Simulation summary

monoclinic TaGaAs (No. 12), (2 0 -1) face by r²SCAN → surface energy σ 1.21 J/m2
cubic ZrTaRu2 (No. 225), (2 1 1) face by r²SCAN+rVV10 → surface energy σ 2.57 J/m2